DFT results

Task: estimate the ωB97M-V//ωB97X-D3(BJ) result for the gas-phase reaction HfCp2Cl2 + SiH(OSiH3)3 → Hf(Si(OSiH3)3)CpCl2 + CpH (second reactant: a molecular model of a hydride; surface modeled: silica) (remark: not checked against measurements).
Answer: ΔH_rxn at 298 K 180.6 kJ/mol, ΔrG(100 °C, 1 bar) 174.9 kJ/mol, ΔrG(200 °C, 1 bar) 174.6 kJ/mol, ΔrG(300 °C, 1 bar) 174.5 kJ/mol and ΔrG(400 °C, 1 bar) 174.6 kJ/mol

Q: What does r2SCAN+rVV10 give for the reaction O-[C6H11]* + MoO2Cl2 → O-MoOCl2(O[C6H11])* at a full inhibitor layer of 3-hexyne (bound by hexyne + H* → C6H11*; 2.7 per nm²), less one molecule per cell, on amorphous TiO2 with 4.1 OH per nm² (1.46 nm² cell) (remark: one patch of a glass that a learned potential made)?
A: The d_short(C-O) of the reacting pairs at the TS is 1.42 Å, the longer of the two C-O distances involved in the reaction at the transition state is 1.80 Å and the length of the reacting Mo–O bond in the transition-state structure is 2.16 Å.

Task: estimate the HSE06 + a hydrogenic model with r2SCAN's band mass result for the Mg_{i} defect in indium gallium zinc oxide (space group R3m, no. 160) (remark: a lower state may be missing; the host's gap may be too narrow; this method missed its lab check).
Answer: double donor level (+2/+1) above Ev 2.93 eV, double donor level (+2/+1) below Ec 0.11 eV, donor level (+1/0) above Ev 3.01 eV and donor level (+1/0) below Ec 0.03 eV

Q: What does hybrid DFT (HSE06) give for the Zn_{Si} defect in beta-silicon nitride (net spin moment: 1 μB for charge +1, 2 μB for charge 0) (remark: the spin is unsure)?
A: The donor level (+1/0) above Ev is 0.04 eV and the donor level (+1/0) below Ec is 5.72 eV.

Q: What does HSE06 on r2SCAN+rVV10 geometries give for antipolar o-HfO2 (Pbca) (polar-phase (111) in-plane lattice, ε∥ = +2%, this phase in its lowest-energy epitaxial orientation) (remark: not checked against measurements)?
A: The ΔE_HOMO relative to the polar Pca2_1 film, aligned at the anions is -0.07 eV and the conduction band edge relative to that of the polar Pca21 film, with levels aligned at the anions is -0.26 eV.

Task: estimate the DFT (PBEsol) result for Fe (space group Im-3m) (in tension along [111], other stresses relaxed) (remark: not checked against measurements; approximate; only a few wavevectors were tested).
Answer: σ_true at first loss of stability (elastic instability) 31.5 GPa and critical engineering tensile strain εc for the first lattice instability 23.5 %

Q: What does CCSD(T)//ωB97X-D3(BJ) give for the gas-phase dissociation SiCl(NMe2) → SiCl + NMe2 (remark: not checked against measurements)?
A: The bond dissociation energy D_0 is 4.09 eV.

Q: What does PBE0-D3(BJ)//ωB97X-D3(BJ) give for the gas-phase dissociative ionization e⁻ + SnMe(OMe)2 → SnMe(OMe) + OCH3⁺ (rearranged) + 2 e⁻ (remark: not checked against measurements)?
A: The thermochemical threshold at 0 K is 9.10 eV.

Task: estimate the r2SCAN-D4/SMD//B3LYP-D4 with 12 explicit outer waters result for the ligand exchange [TaO(OH)3(H2O)2] + C2H2O4 → [Ta(C2O4)(OH)3(H2O)] + 2 H2O in water (ligand, in any protonation state: oxalate) (remark: not checked against measurements, and ωB97M-V/SMD's mean absolute error on binding constants is 1.8 log units).
Answer: log K at 25 °C 6.0

Task: estimate the DD-r2SCAN result for a vacancy of O in hexagonal La2O3 (space group P-3m1) (on the O site with 4 La neighbours at a mean 2.39 Å, net spin 1 μB at charge -1 and 2 μB at charge -2, in a metastable form at charge -1) (remark: one charge is never the lowest (negative U); the spin is unsure; such values missed their lab check).
Answer: Franck-Condon photoionization energy for electron release from charge -2 1.59 eV

Q: What does harmonic transition-state theory on RPBE//rev-vdW-DF2 give for cleavage of hydrogen from surface-bound CH2CH, with CH2C and H both staying adsorbed, on C54-TiSi2(111) terminated by silicon?
A: The log10 k_fwd (s⁻¹) at 200 °C is 1.5, the log10 k_fwd (s⁻¹) at 300 °C is 3.6, the log10 k_fwd (s⁻¹) at 400 °C is 5.0 and the log10 of the reverse reaction rate per site in s⁻¹ at unit coverages and 300 °C is 6.2.

Q: What does r2SCAN+rVV10 give for a single Si adatom on Si(111), with one H on each top Si atom (remark: not checked against measurements; it has partly or wholly broken a bond of the surface)?
A: The ΔE_ads from the free atom (negative = exothermic) is -2.414 eV.

Q: What does transition-state theory on optB88-vdW//r2SCAN+rVV10 give for the reaction BuSH → SBu* + H* (by S-H scission, opening one of the surface's Si-O bonds; BuSH = butanethiol) on OCH3-covered SiO2(101) in the α-cristobalite phase with an areal density of 4.9 OCH3/nm² (10 Pa gas pressure, 1.63 nm² cell) (remark: r2SCAN+rVV10 missed its lab check on sticking probabilities; with estimated vibrations)?
A: The log10(k/s⁻¹) from the adsorbed state at 250 °C is -7.8.

Task: estimate the r2SCAN+rVV10 result for a free-standing (010) film of 6 cation layers cut from monoclinic (P21/c) Hf0.5Zr0.5O2 (Hf and Zr in alternate planes, with 2 × (O replaced by NH) on each face per 27 Å² cell) (remark: not checked against measurements).
Answer: surface excess stress parallel to the cell edge of length 5.11 Å (positive values indicate tension) -1.97 N/m, surface stress in the in-plane direction orthogonal to the 5.11 Å edge of the surface cell (positive values tensile) 1.65 N/m and unsigned shear surface stress along the cell's 5.11 Å side 0.98 N/m

Q: What does LC-ωPBE-D3(BJ)/SMD//B3LYP-D4 give for the aqueous cleavage of the Zr-N bond of ZrF3-NHZr(OH)3 (a cluster model of the oxidised surface of a nitride of Zr) by water (3 further explicit waters, in pure water, hydrolysis) (remark: this method missed its lab check; the metal has fewer neighbors than in many solids, so may react far more easily than its film; the metal may hold too few waters; ωB97M-V's barriers on metals are below measured ones; forms with a further bridge, which can be much lower, were left out)?
A: The largest free energy barrier at 25 °C measured from the reactants or any preceding minimum is 78.3 kJ/mol and the log₁₀(k_TST/s⁻¹) per bond (pure H₂O, 25 °C) is -0.9.

Q: What does DFT (r2SCAN) give for an O atom (bonded to 2 In and 1 Ga; 2.87 Å from the defect) at an O vacancy (charge +2; the missing O was bonded to 2 In and 2 Zn; nearest metals In at 2.2 Å, Zn at 2.3 Å, Zn at 2.4 Å, In at 2.5 Å and In at 3.4 Å) in amorphous In-Ga-Zn-O (In:Ga:Zn = 4:2:3) (remark: such values missed their lab check; a learned potential made the glass)?
A: The ¹⁷O quadrupole coupling constant (C_Q) is 5.55 MHz and the asymmetry parameter η of the electric field gradient tensor is 0.28.